Computed values

Q: What does RPBE on rescaled r²SCAN geometries give for a free-standing [100] nanowire (d = 1.17 nm) of RuAl (Pm-3m) (24 atoms per repeat, as Al12Ru12, 300 K, current along the wire) (remark: not checked against measurements; functionals differ widely on its moments)?
A: The ballistic conductance (Fermi level shifted by -0.2 eV) is 16.0 G₀, the ballistic conductance (Fermi level shifted by -0.1 eV) is 15.4 G₀, the ballistic conductance (Fermi level shifted by +0.1 eV) is 13.2 G₀ and the ballistic conductance (Fermi level shifted by +0.2 eV) is 11.4 G₀.

Q: What does PBEsol on rescaled r²SCAN geometries give for a free-standing 1.16 nm diameter [110] nanowire of RhSi (P213) (54 atoms per repeat, as Rh27Si27, 300 K, current along the wire) (remark: not checked against measurements)?
A: The ballistic conductance is 2.43 G₀, the ballistic conductance per cross-sectional area is 0.180 ×10¹⁵ S/m², the ratio to the bulk's ballistic conductance per area is 1.79 and the ratio to the bulk's conductivity (at the same constant relaxation time) is 0.817.

Q: What does PBEsol on rescaled r²SCAN geometries give for a free-standing 0.62 nm diameter [100] nanowire of TaAs (I41md) (6 atoms per repeat, as Ta3As3, 300 K, current along the wire) (remark: not checked against measurements)?
A: The ballistic conductance (Fermi level shifted by -0.2 eV) is 4.99 G₀, the ballistic conductance (Fermi level shifted by -0.1 eV) is 4.99 G₀, the ballistic conductance (Fermi level shifted by +0.1 eV) is 4.98 G₀ and the ballistic conductance (Fermi level shifted by +0.2 eV) is 4.59 G₀.

Task: estimate the PBEsol on rescaled r²SCAN geometries result for a free-standing [100] nanowire (d = 0.55 nm) of Al (Fm-3m) (6 atoms per repeat, 300 K, current along the wire) (remark: not checked against measurements; partly reconstructed from the ideal cut).
Answer: ballistic conductance (Fermi level shifted by -0.2 eV) 5.00 G₀, ballistic conductance (Fermi level shifted by -0.1 eV) 5.00 G₀, ballistic conductance (Fermi level shifted by +0.1 eV) 5.64 G₀ and ballistic conductance (Fermi level shifted by +0.2 eV) 6.08 G₀

Task: estimate the r²SCAN result for a free-standing [10-10] nanowire (d = 1.65 nm) of Os (P63/mmc) (72 atoms per repeat, 300 K, current along the wire) (remark: not checked against measurements; the k-mesh may miscount a channel).
Answer: ballistic conductance 12.6 G₀, ballistic conductance per cross-sectional area 0.458 ×10¹⁵ S/m², ratio to the bulk's ballistic conductance per area 0.408 and ratio to the bulk's conductivity (at the same constant relaxation time) 0.0958

Task: estimate the PBEsol on rescaled r²SCAN geometries result for a free-standing [001] nanowire (d = 0.77 nm) of MoSi2 (I4/mmm) (27 atoms per repeat, as Mo9Si18, 300 K, current along the wire) (remark: not checked against measurements).
Answer: ballistic conductance (Fermi level shifted by -0.2 eV) 6.59 G₀, ballistic conductance (Fermi level shifted by -0.1 eV) 7.21 G₀, ballistic conductance (Fermi level shifted by +0.1 eV) 4.87 G₀ and ballistic conductance (Fermi level shifted by +0.2 eV) 4.61 G₀

Q: What does PBEsol on rescaled r²SCAN geometries give for a free-standing [100] nanowire (d = 0.78 nm) of NbP (I41md) (10 atoms per repeat, as Nb5P5, 300 K, current along the wire) (remark: not checked against measurements)?
A: The ballistic conductance is 3.32 G₀, the ballistic conductance per cross-sectional area is 0.545 ×10¹⁵ S/m², the ratio to the bulk's ballistic conductance per area is 8.45 and the ratio to the bulk's conductivity (at the same constant relaxation time) is 7.26.

Q: What does r²SCAN give for a free-standing [100] nanowire (d = 0.79 nm) of Nb (Im-3m) (9 atoms per repeat, 300 K, current along the wire) (remark: not checked against measurements; magnetic here, unlike the bulk, perhaps spuriously; functionals differ widely on its moments; another spin state competes; the k-mesh may miscount a channel)?
A: The ballistic conductance (Fermi level shifted by -0.2 eV) is 8.59 G₀, the ballistic conductance (Fermi level shifted by -0.1 eV) is 8.67 G₀, the ballistic conductance (Fermi level shifted by +0.1 eV) is 10.3 G₀ and the ballistic conductance (Fermi level shifted by +0.2 eV) is 13.4 G₀.

Q: What does RPBE on rescaled r²SCAN geometries give for a free-standing [111] nanowire (d = 0.77 nm) of Ag (Fm-3m) (19 atoms per repeat, 300 K, current along the wire) (remark: not checked against measurements)?
A: The ballistic conductance is 5.46 G₀, the ballistic conductance per cross-sectional area is 0.871 ×10¹⁵ S/m², the ratio to the bulk's ballistic conductance per area is 1.05 and the ratio to the bulk's conductivity (at the same constant relaxation time) is 0.687.

Task: estimate the r²SCAN result for a free-standing [2-1-10] nanowire (d = 0.47 nm) of Pd2Si (P-62m) (8 atoms per repeat, as Pd5Si3, 300 K, current along the wire) (remark: not checked against measurements; partly reconstructed from the ideal cut; magnetic here, unlike the bulk, perhaps spuriously; functionals differ widely on its moments; very sensitive to the Fermi level).
Answer: ballistic conductance 1.16 G₀, ballistic conductance per cross-sectional area 0.515 ×10¹⁵ S/m², ratio to the bulk's ballistic conductance per area 1.44, ratio to the bulk's conductivity (at the same constant relaxation time) 1.28 and share of the ballistic conductance in the majority spin channel 46 %

Q: What does RPBE on rescaled r²SCAN geometries give for a free-standing [111] nanowire (d = 0.42 nm) of NiAl (Pm-3m) (6 atoms per repeat, as Al3Ni3, 300 K, current along the wire) (remark: not checked against measurements)?
A: The ballistic conductance is 3.08 G₀, the ballistic conductance per cross-sectional area is 1.62 ×10¹⁵ S/m², the ratio to the bulk's ballistic conductance per area is 1.55 and the ratio to the bulk's conductivity (at the same constant relaxation time) is 1.58.

Task: estimate the r²SCAN result for a free-standing [100] nanowire (d = 0.46 nm) of Al3Sc (Pm-3m) (4 atoms per repeat, as Al3Sc, 300 K, current along the wire) (remark: not checked against measurements; magnetic here, unlike the bulk, perhaps spuriously).
Answer: ballistic conductance 1.98 G₀, ballistic conductance per cross-sectional area 0.917 ×10¹⁵ S/m², ratio to the bulk's ballistic conductance per area 1.58, ratio to the bulk's conductivity (at the same constant relaxation time) 0.644 and share of the ballistic conductance in the majority spin channel 50 %